bismuth iridium oxide (BiIrO$_4$) (C2/c) by r2SCAN meta-GGA -> electrons per atom (filled shells, O 2p) 4.9, band centre from the Fermi level (filled shells, O 2p) -4.19 eV
Eu$_2$GeO$_5$ (C2/c) by r2SCAN meta-GGA -> electrons per atom (filled shells, Ge 4p) 1.0, band centre from the valence band top (filled shells, Ge 4p) -4.18 eV, electrons per atom (filled shells, O 2p) 4.9, band centre from the valence band top (filled shells, O 2p) -2.35 eV